| Compound | Case | Method | d_min(F_ads-Cu_surf) [Å] |
|---|---|---|---|
| F2(ads) on clean Cu(100) | coverage 0.99 per nm², reacted: split into 2 × F (on Cu), 1 F-F bond opened | vdW-DF2 | 2.00 |